Simulation summary

| crystal | symmetry | case | method | result |
|---|---|---|---|---|
| GeSi4C4Sn | Imm2 | - | r2SCAN | density of states N(E) averaged over approximately EF ± 0.2 eV 0.087 states/eV per atom |
| molybdenum zirconium nitride (MoZrN2) | P-6m2 | on the lattice of HfZrN2 | LDA | density of states N(E) averaged over approximately EF ± 0.2 eV 0.674 states/eV per atom; average electron speed at the Fermi level 3.283 10⁵ m/s |
| Sn2Ba2O5Te | I422 | at 2 GPa | PBEsol | density of states N(E) averaged over approximately EF ± 0.2 eV 0.173 states/eV per atom |
| hafnium titanium niobium nitride (HfTiNb2N4) | P2/m | -0.75% biaxial strain in the (001) plane | r2SCAN | density of states N(E) averaged over approximately EF ± 0.2 eV 0.393 states/eV per atom; strain energy 1.858 meV per atom; average in-plane normal stress (+ tensile, − compressive) -3.652 GPa |
| Ag5NiSn2 | Pmm2 | +2.4% uniaxial strain along [001] | WC | density of states N(E) averaged over approximately EF ± 0.2 eV 0.329 states/eV per atom |
| tantalum titanium vanadium silicide (TaTi2VSi4) | Pmm2 | at 16 GPa | PBE | density of states N(E) averaged over approximately EF ± 0.2 eV 0.551 states/eV per atom |
| Nb4AlN5 | C2/m | -2% biaxial strain in the (100) plane | AM05 | density of states N(E) averaged over approximately EF ± 0.2 eV 0.333 states/eV per atom |
| titanium niobium aluminum carbide (TiNbAlC) | P-6m2 | +1.6% biaxial strain in the (0001) plane, other dimensions held | rev-vdW-DF2 | density of states N(E) averaged over approximately EF ± 0.2 eV 0.367 states/eV per atom; strain energy 9.046 meV per atom; average in-plane normal stress (+ tensile, − compressive) 5.969 GPa |